Relaxed structures from a DFT study of MoHCp(CO)3 adsorbed on Mo(110) precovered with 9.1 NH per nm²

They can include metastable forms and reference structures, such as a clean host or a free molecule. Learned potentials proposed many of the starting structures, and made any amorphous part.

A slab (H16Mo100N16), relaxed in rev-vdW-DF2 with the first 50 atoms held:
132
Lattice="13.6343 0 0 -4.5448 12.8545 0 0 0 25" pbc="T T F"
Mo 0 0 6
Mo 2.727 0 6
Mo 5.454 0 6
Mo 8.181 0 6
Mo 10.907 0 6
Mo -0.909 2.571 6
Mo 1.818 2.571 6
Mo 4.545 2.571 6
Mo 7.272 2.571 6
Mo 9.998 2.571 6
Mo -1.818 5.142 6
Mo 0.909 5.142 6
Mo 3.636 5.142 6
Mo 6.363 5.142 6
Mo 9.089 5.142 6
Mo -2.727 7.713 6
Mo 0 7.713 6
Mo 2.727 7.713 6
Mo 5.454 7.713 6
Mo 8.181 7.713 6
Mo -3.636 10.284 6
Mo -0.909 10.284 6
Mo 1.818 10.284 6
Mo 4.545 10.284 6
Mo 7.272 10.284 6
Mo 0.909 1.286 8.226
Mo 3.636 1.286 8.226
Mo 6.363 1.286 8.226
Mo 9.089 1.286 8.226
Mo 11.816 1.286 8.226
Mo 0 3.856 8.226
Mo 2.727 3.856 8.226
Mo 5.454 3.856 8.226
Mo 8.181 3.856 8.226
Mo 10.907 3.856 8.226
Mo -0.909 6.427 8.226
Mo 1.818 6.427 8.226
Mo 4.545 6.427 8.226
Mo 7.272 6.427 8.226
Mo 9.999 6.427 8.226
Mo -1.818 8.998 8.226
Mo 0.909 8.998 8.226
Mo 3.636 8.998 8.226
Mo 6.363 8.998 8.226
Mo 9.089 8.998 8.226
Mo -2.727 11.569 8.226
Mo 0 11.569 8.226
Mo 2.727 11.569 8.226
Mo 5.454 11.569 8.226
Mo 8.181 11.569 8.226
Mo 8.184 -0.001 10.447
Mo 7.367 2.571 10.43
Mo -1.803 5.156 10.45
Mo 6.395 5.161 10.436
Mo -0.02 7.711 10.439
Mo 5.442 7.723 10.394
Mo 8.146 7.692 10.427
Mo 10.886 7.689 10.447
Mo 4.451 10.277 10.448
Mo 7.194 10.269 10.435
Mo 5.465 0.007 10.477
Mo -0.828 2.59 10.455
Mo 1.914 2.575 10.452
Mo 4.63 2.594 10.458
Mo 10.079 2.574 10.466
Mo 9.116 5.137 10.504
Mo 0.938 5.159 10.458
Mo 3.686 5.153 10.451
Mo 2.711 7.712 10.478
Mo 9.919 10.249 10.456
Mo -0.984 10.261 10.466
Mo 1.731 10.28 10.456
Mo -4.538 12.835 10.474
Mo -1.812 12.848 10.454
Mo 6.355 12.833 10.475
Mo 5.617 3.749 12.624
Mo 1.81 6.382 12.635
Mo 7.143 6.5 12.615
Mo 3.66 8.944 12.606
Mo 6.294 9.007 12.569
Mo 6.781 1.249 12.662
Mo 1.36 1.319 12.709
Mo 4.062 1.274 12.697
Mo 12.229 1.337 12.692
Mo 9.471 1.392 12.711
Mo 0.129 3.787 12.695
Mo 8.217 3.91 12.718
Mo -0.939 6.438 12.713
Mo 4.54 6.364 12.651
Mo 9.938 6.449 12.693
Mo -1.961 9.033 12.711
Mo 8.947 9.02 12.651
Mo 2.388 11.431 12.705
Mo -3.135 11.536 12.699
Mo -0.384 11.496 12.7
Mo 5.119 11.569 12.675
Mo 7.789 11.578 12.689
Mo 2.863 3.838 12.79
Mo 11.038 3.879 12.764
Mo 0.83 8.928 12.78
N 10.922 0.034 13.75
N 0.958 12.79 13.726
N 3.663 12.828 13.719
N 0.013 0.017 13.751
N -1.799 12.826 13.767
N 8.435 5.615 13.914
N 1.455 2.943 14.028
N 4.321 2.904 13.994
N 12.374 2.941 13.992
N 9.558 2.998 14.006
N 3.164 5.573 13.975
N 11.287 5.596 13.994
N 0.51 7.207 13.999
N 2.348 9.773 13.969
N -3.371 9.89 13.993
N -0.545 9.872 13.997
H 10.919 0.035 14.78
H 13.626 0.013 14.782
H -1.809 12.834 14.798
H 0.989 12.8 14.757
H 3.652 12.838 14.751
H 8.521 5.565 14.934
H 4.4 2.932 15.018
H 12.461 2.944 15.015
H 9.626 3.023 15.031
H 11.287 5.538 15.019
H 3.204 5.568 15
H 0.524 7.219 15.026
H 2.379 9.748 14.995
H -0.654 9.849 15.019
H -3.406 9.866 15.018
H 1.413 2.946 15.055
